Task: estimate the DD-r2SCAN result for a vacancy of Hf in HfO2 [Pca21] (net spin 0 μB at charge -2 and 1 μB at charge -3, in a metastable form at charge -2) (remark: a lower electronic state was found; one charge is never the lowest (negative U); one vibration describes it poorly; such values missed their lab check).
Answer: Huang–Rhys factor for lattice relaxation after the charge-state change -3 → -2, evaluated in charge state -2 61, accepting-mode phonon energy ħΩ for charge state -2, along the -2/-3 configuration coordinate 35 meV, Huang–Rhys factor for lattice relaxation after the charge-state change -2 → -3, evaluated in charge state -3 190 and accepting-mode phonon energy ħΩ for charge state -3, along the -2/-3 configuration coordinate 24 meV

Q: What does HSE06 ΔSCF on r2SCAN geometries give for an In atom (neighbours O at 2.09, 2.10, 2.20, 2.20, 2.20 and 2.49 Å; nearest metal Ga at 3.12 Å) in low-density a-InGaZnO4 model with ρ = 5.53 g·cm⁻³ (defect-free quenched configuration #1) (remark: not checked against measurements; a learned potential made the glass)?
A: The In 3d core-level shift (CLS) from the mean In binding energy in the pristine film is -0.15 eV.

Task: estimate the HSE06 on r2SCAN geometries result for an extra Cu atom in amorphous InGaZnO4 (mean over cells' lowest sites) (remark: not checked against measurements; a learned potential made the glass).
Answer: double donor level (+1/+2) above E_v 2.11 eV

Q: What does HSE06 ΔSCF on r2SCAN geometries give for O_S-Cl_S in molybdenite (moly disulfide) [P6_3/mmc, hexagonal] (2H polytype, at the measured lattice, charge +1, atom: O with 3 Mo at 2.05 Å, part of the defect) (remark: such values missed their lab check)?
A: The ΔE_B(O 1s) relative to O_S (q = 0) is 0.59 eV.

Q: What does r2SCAN give for H on N's site in GaAl7N8 [Cm] (an ordered alloy, on the 4b site with 3 Al + 1 Ga neighbours at a mean 1.90 Å) (remark: the spin is unsure)?
A: The number of unpaired electrons (q = +2) is 0.0, the number of unpaired electrons (q = 0) is 0.0, the number of unpaired electrons (q = -1) is 1 and the H local moment for q = -1 (PAW sphere) is 0.00 Bohr magnetons.

Q: What does r2SCAN-D4//ωB97X-D3(BJ) give for the gas-phase ion-pair formation e⁻ + Zr(CH2SiMe3)Cl3 → Zr(CH2SiMe3)Cl2⁺ (rearranged) + Cl⁻ + e⁻ (remark: not checked against measurements)?
A: The thermochemical reaction threshold ΔE(0 K) is 7.45 eV.

Q: What does r2SCAN on HSE06 geometries give for V_C-As_C in diamond (carbon) (charge 0, spin 1/2, about C2h symmetry, nucleus: C with 3 C at 1.51 to 1.54 Å and 1 As at 2.01 Å, with the most spin, mean of 4 alike)?
A: The net unpaired spin inside the atomic Voronoi polyhedron is 0.150 electrons.

Q: What does PBE0-D3(BJ)//ωB97X-D3(BJ) give for the loss of Cl⁻ from Mg(CF3)Cl on gas-phase electron attachment to leave neutral Mg(CF3) (remark: not checked against measurements)?
A: The thermochemical reaction threshold ΔE(0 K) is 1.08 eV.

Task: estimate the LAK on r2SCAN geometries result for an O atom (bonded to 4 Zn; 3.34 Å from the defect) at an O vacancy (charge 0; the missing O was bonded to 1 In and 3 Zn; nearest metals In at 1.5 Å, Zn at 1.7 Å, Zn at 2.4 Å, Zn at 2.4 Å and In at 3.4 Å) in amorphous In-Zn oxide (In:Zn = 1:1) (remark: such values missed their lab check; a learned potential made the glass).
Answer: C_Q (e²qQ/h) of ¹⁷O 2.49 MHz

Q: What does HSE06-D3(BJ)//r2SCAN+rVV10 give for the etch step H(g) → H (on its neighbour Si), with the surface's Si-Si parted (the first reaction of H• near the Ge-Si back bond of (*Si)2(*SiH)GeH; Ge in place of the reacting Si atom) on Si(100)-(2×1) slab fully H-capped at the dimers, one H per dimer atom (A = 1.18 nm² per surface cell) (remark: not checked against measurements)?
A: The ΔE_rxn (separated reactants → product) is -0.96 eV.

Task: estimate the ωB97X-D3(BJ) result for gaseous AlCl3(AsH3) (name: (arsine)trichloroaluminium).
Answer: central atom–ligand distance d(Al–Cl) 2.102 Å, r(Al-As) 2.535 Å, As–Al–Cl valence angle 100 ° and bond angle ∠(Cl–Al–Cl) 117 °

Task: estimate the PBEsol result for a 4-atom Ir cluster on bare RuAl(110) (lowest form found, unreacted with the surface) (remark: the same calculation in r2SCAN+rVV10 missed its lab check; a larger cell may hold a lower, longer shape).
Answer: binding energy per atom relative to isolated adatoms (positive = bound) 0.52 eV, energy cost of splitting off one atom as an isolated adatom 0.70 eV, formation energy per atom with respect to bulk metal 0.97 eV, energy released per atom on forming the adsorbed cluster from free gas-phase atoms (positive if exothermic) 7.41 eV and E_2 + E_2 − E_N (adsorbed clusters, N the total number of atoms) 0.54 eV